{"compound": "gas-phase dissociation LaMeCl2 → LaCl2 + CH3", "method": "r2SCAN-D4//ωB97X-D3(BJ)", "remark": "not checked against measurements", "bond dissociation energy at 0 K [eV]": 2.56}
{"compound": "reaction Ru(CH2CHCHCH2)(PhEt)* → Ru(cyclo[C(CHCH3)CHCHCHCHCH])(CH2CHCHCH2)* + H* on Ru(0001) precovered with 7.5 NH per nm²", "system": "1.59 nm² cell, PhEt: ethylbenzene", "method": "harmonic transition-state theory on RPBE//rev-vdW-DF2", "remark": "may be too fast, as any rise to the separated fragments isn't counted", "log10 of the reaction probability per collision from the gas (300 °C, if the layer doesn't block it)": -32.6}
{"compound": "H_i in a-In-Sn-Zn-O (In:Sn:Zn = 3:1:2)", "system": "charge +1, as a hydroxyl whose O is bonded to Zn at 2.02 Å, Zn at 2.18 Å, In at 2.24 Å, with the next O 2.13 Å from H", "method": "r2SCAN", "remark": "a learned potential made the glass; this method's wavenumbers just missed their lab check", "harmonic O-H stretch wavenumber [cm-1]": 3656, "O-H bond length [Å]": 0.971, "Bader charge of H [e]": 0.59}
{"compound": "gaseous HfF3(NMe2)", "system": "name: (dimethylamido)trifluorohafnium", "method": "ωB97M-V//ωB97X-D3(BJ)", "remark": "not checked against measurements; a structure keeps a stray imaginary mode", "adiabatic ionization energy [eV]": 8.53}
{"compound": "amorphous In-Ga-Zn oxide (In:Ga:Zn = 2:1:1)", "system": "O atom (neighbours Ga at 1.86 Å (which has 5 O), Zn at 1.87 Å (4 O), In at 2.05 Å (5 O); 2.51 Å from the defect) at an O vacancy (charge +2; the missing O was bonded to 2 In and 2 Zn; nearest metals Zn at 2.2 Å, Zn at 2.4 Å, In at 2.5 Å, In at 2.7 Å and Ga at 2.9 Å)", "method": "r2SCAN with half a core hole", "remark": "such values missed their lab check; a learned potential made the glass; includes a lasting rearrangement of the glass", "shift of the onset of the O K-edge absorption (relative to the same atom without the defect) [eV]": 0.32, "shift of the centroid of the O K-edge absorption (relative to the same atom without the defect) [eV]": 0.25}
{"compound": "monoclinic Hf1 O2", "space_group": "P21/c", "system": "baddeleyite structure, axes a < b < c, β = 100°, in tension along [10-1], other stresses relaxed", "method": "r2SCAN", "distance between the Hf-O neighbours that the load stretches most (at 10% tensile strain) [Å]": 2.313, "distance between the Hf-O neighbours that the load stretches most (at 10.4% tensile strain) [Å]": 2.336, "distance between the Hf-O neighbours that the load stretches most (at 11.2% tensile strain) [Å]": 2.390, "distance between the Hf-O neighbours that the load stretches most (at 12.5% tensile strain) [Å]": 2.550}
{"compound": "In-Ga-Zn oxide (amorphous, 3:1:1 metal atomic ratio)", "system": "O atom (bonded to 3 In and 1 Ga; 3.29 Å from the defect) at interstitial H (charge +1; as a hydroxyl; nearest metals In at 2.6 Å, In at 2.7 Å, In at 2.8 Å, Ga at 2.8 Å and In at 3.0 Å)", "method": "HSE06 on r2SCAN geometries", "remark": "such values missed their lab check; a learned potential made the glass", "quadrupole coupling C_Q of ¹⁷O [MHz]": 2.66}
{"compound": "Al-terminated RuAl(100) with an adlayer of I atoms", "system": "1.07 nm² cell", "method": "optB88-vdW//rev-vdW-DF2", "remark": "not checked against measurements", "mean formation energy per adsorbate (6.5 per nm², against I2(g)) [eV]": -1.80, "mean formation energy per adsorbate (7.4 per nm², against I2(g)) [eV]": -1.58, "mean formation energy per adsorbate (8.4 per nm², against I2(g)) [eV]": -1.41}